Calculated properties

Crystal & Space group & System & Theory & Remark & Result \\
\hline
ordered Sn$_{0.5}$Ge$_{0.5}$O$_2$ & I$\bar{4}$m2, #119 & pressurized to 20 GPa & DFT-r2SCAN & - & calculated band gap 2.89 eV \\
CaMg$_2$Pd$_3$ & P4/mmm, #123 & lattice fixed to that of CaMg$_2$Ag$_3$ & DFT-HSE06 & without LO-TO splitting & highest zone-center phonon 216 cm-1 \\
NbGe & P63/mmc & - & PBEsol+DMFT & - & largest lasting moment of a d shell in the paramagnet 0.211 μB; largest instantaneous moment of a d shell 1.768 μB; mass enhancement of the quasiparticles 1.173 \\
MoSe$_2$ & Pnnm, #58 & - & WC & - & density of states within about 0.2 eV of the Fermi level 0.453 states/eV per atom \\